Q: What does r2SCAN-D4//ωB97X-D3(BJ) give for the gas-phase dissociation SiCpH → SiH + Cp (remark: not checked against measurements)?
A: The ΔE_diss(0 K) is 3.02 eV.

Task: estimate the PBE0-D3(BJ)//ωB97X-D3(BJ) result for the gas-phase dissociation TaCl3(OiPr) → TaCl3 + OiPr (remark: not checked against measurements; a ground state's spin is unsure).
Answer: ΔE_diss(0 K) 4.58 eV

Q: What does B2GP-PLYP-D3(BJ)//ωB97X-D3(BJ) give for the gas-phase dissociation YBr3 → YBr2 + Br (remark: not checked against measurements)?
A: The ΔE_diss(0 K) is 4.59 eV.

Q: What does r2SCAN-D4//ωB97X-D3(BJ) give for the reaction PHCl(g) → PH(g) + Cl(g) (remark: not checked against measurements)?
A: The ΔE_diss(0 K) is 3.38 eV.

Task: estimate the r2SCAN-D4//ωB97X-D3(BJ) result for the gas-phase dissociation CuF(vtms) → CuF + SiMe3(vinyl) (vtms: vinyltrimethylsilane) (remark: not checked against measurements).
Answer: ΔE_diss(0 K) 2.43 eV

Q: What does PBE0-D3(BJ)//ωB97X-D3(BJ) give for the gas-phase dissociation MoCpMe(CO) → MoCpMe + CO (remark: not checked against measurements; a ground state's spin is unsure)?
A: The ΔE_diss(0 K) is 1.75 eV.

Q: What does CCSD(T)//ωB97X-D3(BJ) give for the reaction Ru(CO)2(NH3)(g) → Ru(CO)(NH3)(g) + CO(g) (remark: not checked against measurements)?
A: The ΔE_diss(0 K) is 2.12 eV.

Q: What does ωB97M-V//ωB97X-D3(BJ) give for the gas-phase dissociation SbEt → Sb + C2H5 (remark: not checked against measurements)?
A: The ΔE_diss(0 K) is 1.94 eV.

Q: What does B2GP-PLYP-D3(BJ)//ωB97X-D3(BJ) give for the reaction GaF(NH2)(g) → GaF(g) + NH2(g) (remark: not checked against measurements)?
A: The ΔE_diss(0 K) is 1.22 eV.

Q: What does ωB97M-V//ωB97X-D3(BJ) give for the reaction Si2H3(g) → SiHSiH(g) + H(g) (parent molecule: disilenyl radical) (remark: not checked against measurements)?
A: The ΔE_diss(0 K) is 2.03 eV.

Q: What does PBE0-D3(BJ)//ωB97X-D3(BJ) give for the gas-phase dissociation SiH2Cl2 → SiHCl2 + H (remark: not checked against measurements)?
A: The ΔE_diss(0 K) is 3.67 eV.

Q: What does r2SCAN-D4//ωB97X-D3(BJ) give for the gas-phase dissociation MoCp(CO)(NO) → Mo(CO)(NO) + Cp (remark: not checked against measurements; the double hybrid and the other functionals disagree; a ground state's spin is unsure)?
A: The ΔE_diss(0 K) is 4.31 eV.

Task: estimate the B2GP-PLYP-D3(BJ)//ωB97X-D3(BJ) result for the gas-phase dissociation NiCl2(py) → NiCl(py) + Cl (py: pyridine) (remark: not checked against measurements).
Answer: ΔE_diss(0 K) 2.84 eV

Task: estimate the ωB97M-V//ωB97X-D3(BJ) result for the reaction RuI(CO)(g) → RuI(g) + CO(g) (remark: not checked against measurements; a ground state's spin is unsure).
Answer: ΔE_diss(0 K) 1.57 eV

Task: estimate the PBE0-D3(BJ)//ωB97X-D3(BJ) result for the reaction TiHF2(g) → TiHF(g) + F(g) (remark: not checked against measurements).
Answer: ΔE_diss(0 K) 6.24 eV

Task: estimate the r2SCAN-D4//ωB97X-D3(BJ) result for the gas-phase dissociation CuCp(thf) → Cu(thf) + Cp (thf: tetrahydrofuran) (remark: not checked against measurements).
Answer: ΔE_diss(0 K) 3.08 eV

Task: estimate the B2GP-PLYP-D3(BJ)//ωB97X-D3(BJ) result for the reaction SnOI(g) → SnO(g) + I(g) (remark: not checked against measurements).
Answer: ΔE_diss(0 K) 0.56 eV

Task: estimate the PBE0-D3(BJ)//ωB97X-D3(BJ) result for the gas-phase dissociation nBuOH → nPr + CH2OH (parent molecule: 1-butanol) (remark: not checked against measurements).
Answer: ΔE_diss(0 K) 3.48 eV

Task: estimate the ωB97M-V//ωB97X-D3(BJ) result for the gas-phase dissociation ZnMe2(SMe2) → ZnMe2 + Me2S (remark: not checked against measurements).
Answer: ΔE_diss(0 K) 0.21 eV

Q: What does ωB97M-V//ωB97X-D3(BJ) give for the gas-phase dissociation SnCl3(dmae) → SnCl3 + dmae (dmae: 2-dimethylaminoethoxo) (remark: not checked against measurements)?
A: The ΔE_diss(0 K) is 3.72 eV.

Q: What does PBE0-D3(BJ)//ωB97X-D3(BJ) give for the gas-phase dissociation MoCl2(OMe) → MoCl(OMe) + Cl (remark: not checked against measurements)?
A: The ΔE_diss(0 K) is 4.21 eV.

Task: estimate the PBE0-D3(BJ)//ωB97X-D3(BJ) result for the reaction GeH3I(g) → GeH3(g) + I(g) (remark: not checked against measurements).
Answer: ΔE_diss(0 K) 2.86 eV

Task: estimate the r2SCAN-D4//ωB97X-D3(BJ) result for the reaction Sc(SH)(g) → Sc(g) + SH(g) (remark: not checked against measurements; a ground state's spin is unsure).
Answer: ΔE_diss(0 K) 3.60 eV

Task: estimate the r2SCAN-D4//ωB97X-D3(BJ) result for the gas-phase dissociation SiH2(py) → SiH(py) + H (py: pyridine) (remark: not checked against measurements).
Answer: ΔE_diss(0 K) 2.86 eV